Y$_2$FeCrO$_6$ in P2$_1$/c, monoclinic by r2SCAN meta-GGA → modulus of elasticity in shear 97 GPa, tensile modulus 250 GPa
DyPtAs in P6$_3$/mmc, hexagonal by r2SCAN meta-GGA → modulus of elasticity in shear 50 GPa, tensile modulus 133 GPa
Th$_4$SiS$_3$ in I4/mmm, tetragonal by r²SCAN+rVV10 → modulus of elasticity in shear 46 GPa, tensile modulus 121 GPa
B33 HfPt by r²SCAN+rVV10 → modulus of elasticity in shear 65 GPa, tensile modulus 175 GPa
MnPt5Si in P4/mmm by r2SCAN meta-GGA → modulus of elasticity in shear 85 GPa, tensile modulus 227 GPa
Mn$_2$TaSe$_6$ in P$\bar{3}$1m, trigonal by r2SCAN meta-GGA → modulus of elasticity in shear 16 GPa, tensile modulus 41 GPa
ZrGe$_2$O$_6$ in P4$_2$/mnm, tetragonal by r²SCAN+rVV10 → modulus of elasticity in shear 121 GPa, tensile modulus 311 GPa
Mg$_4$AuIn$_2$ in I4/mmm, tetragonal by r²SCAN+rVV10 → modulus of elasticity in shear 25 GPa, tensile modulus 65 GPa